First-principles data

Ru$_3$Si$_4$W [R3, no. 146], same cell size and shape as WRu$_3$Ge$_4$ | r2SCAN meta-GGA (remark: without LO-TO splitting) | top zone-centre optical mode 395 cm-1
As$_2$BaLaNi$_2$ [P-3m1, no. 164] | SevenNet-l3i5 (machine-learned potential) | shear modulus (VRH average) 26.91 GPa | Young's modulus (Voigt–Reuss–Hill average) 72.08 GPa | elastic constant C$_{11}$ 117.2 GPa | elastic constant C$_{12}$ 66.79 GPa | elastic constant C$_{13}$ 52.88 GPa | elastic constant C$_{33}$ 99.10 GPa
Ba$_2$O$_6$ScZr [C2/m, no. 12], same cell size and shape as Ba$_2$YZrO$_6$ | HSE06 hybrid DFT | N(E) within ~0.2 eV of E$_F$ 0.514 states/eV per atom
CGe$_6$Si [P3m1, no. 156] | r2SCAN meta-GGA | a-axis lattice constant 3.813 Å | lattice parameter c 12.54 Å | crystallographic density D$_x$ 5.003 g/cm³ | mean NN distance 2.264 Å
Al$_4$As$_2$PSb [I-42m, no. 121] | r2SCAN meta-GGA | a-axis lattice constant 5.755 Å | lattice parameter c 11.46 Å | crystallographic density D$_x$ 3.592 g/cm³ | mean NN distance 2.437 Å | minimum first-shell coordination distance d$_{min}$ of P 2.383 Å | first-shell P bond distance (max.) 2.383 Å
Cr$_4$HfNb [F-43m, no. 216], +1.5% biaxial strain parallel to (110) | MACE-MPA-0 (machine-learned potential) | volume per atom 14.8 Å³ per atom
HfZr$_2$ [P6/mmm, no. 191] | r²SCAN+SOC | volume per atom 22.6 Å³ per atom
CdKNaO$_2$ [C2/m, no. 12] | DFT (PBEsol) | Debye temperature (elastic) 293.0 K
Mg$_2$S$_3$TeZn$_2$ [R3m, no. 160], -0.75% biaxial strain parallel to (0001) | DFT (PBEsol) | lowest zone-center optical phonon frequency (negative if imaginary) 26.93 cm-1
HfGeO4 [Cmmm] | HSE06 hybrid DFT | theoretical energy gap 3.42 eV
LaPt$_2$ScZn [I-4m2, no. 119] | BEEF-vdW | volume per atom 21.5 Å³ per atom
Sn2Cd3STe4 [R3m] | PET-OMAD-S (machine-learned potential) | volume per atom 34.5 Å³ per atom